[transition-state theory on HSE06-D3(BJ)//r²SCAN+rVV10] amorphous Ta₂O₅ with 4.7 OH/nm² after O-H* + Ru(cymene)(chd) → O-Ru(cymene)(chd·H)*, reaction Ru(cymene)(chd·H)* + H2 → Ru(chd·H)(H2)* + cymene (with the co-reactant's H-H bond parted), 1.27 nm² periodic slab, gas held at 10 Pa (remark: not checked against measurements; a lower path may exist; an approximate top, which may be no true saddle; an unconfirmed saddle; one patch of a glass that a learned potential made; the slab has a lower form; with estimated vibrations): log10 of the net rate per site in s⁻¹, ignoring competing reactions (150 °C) = -9.8, log10 of the net rate per site in s⁻¹, ignoring competing reactions (250 °C) = -7.3, log10 of the net rate per site in s⁻¹, ignoring competing reactions (350 °C) = -5.6, log10 of the net rate per site in s⁻¹, ignoring competing reactions (450 °C) = -4.3